Crystal  Symmetry  Case  Theory  Density of states within about 0.2 eV of the Fermi level [states/eV per atom]
Pt6Ge3Si  Amm2  (010) face, 5.2 Å film  HSE03  0.319